When the B2 RhAl (110) surface (space group Pm-3m) (RhAl termination above RhAl) is calculated with r2SCAN meta-GGA, the outer atoms move out from slab middle (Rh) is -0.09 Å and the outer atoms move out from slab middle (Al) is 0.07 Å.

We ran r2SCAN meta-GGA on the (10-10) surface of Ti6O2N (space group P-31m) (ending in Ti2O over Ti2N) and found that its outer atoms move out from slab middle (Ti) is -0.13 Å and its outer atoms move out from slab middle (O) is -0.03 Å.